DFT results

Calculations on near-interface As vacancy in Al$_2$O$_3$/In$_{0.5}$Ga$_{0.5}$As(110) (In$_{0.5}$Ga$_{0.5}$As side of interface 2 (lower (110) face, against Al$_2$O$_3$), 9.1 Å deep, coordinated by 2 Ga + 2 In) with HSE (remark: one site in one model; one charge is only metastable; this method missed its lab check) yield a thermodynamic charge-state transition energy (+3/+1) from the valence band top of In$_{0.5}$Ga$_{0.5}$As of -0.24 eV, an energy from the +3/+1 defect transition level up to the In$_{0.5}$Ga$_{0.5}$As CBM of 0.76 eV, a thermodynamic transition level ε(+3/+1) relative to the valence band maximum of amorphous Al$_2$O$_3$ of 3.13 eV, a conduction band minimum of amorphous Al$_2$O$_3$ minus the (+3/+1) charge transition level of 2.31 eV, a thermodynamic charge-state transition energy (+2/+1) from the valence band top of In$_{0.5}$Ga$_{0.5}$As of -0.54 eV and an energy from the +2/+1 defect transition level up to the In$_{0.5}$Ga$_{0.5}$As CBM of 1.06 eV.